[r2SCAN] cubic scandium oxide in Ia-3, #206, Si interstitial defect (Si_{i}): distance from the Si atom to its nearest neighbour, O (charge +1) = 1.71 Å